RhCo2Ni (I4/mmm), (100) surface, 5.4 Å film | SevenNet-l3i5 (machine-learned potential) | surface energy 2.45 J/m2
(100)-oriented AgPt2B surface (#11), slab thickness = 11.2 Å | GGA-PBEsol | surface energy 1.66 J/m2
(100)-oriented Cu6Ag surface (#71), slab thickness = 5.3 Å | r2SCAN meta-GGA | surface energy 1.65 J/m2
(11-20)-oriented MoV6 surface (#148), slab thickness = 16.7 Å | SCAN+rVV10 (remark: doubtful: it includes the strain energy of another functional's geometry) | surface energy 3.29 J/m2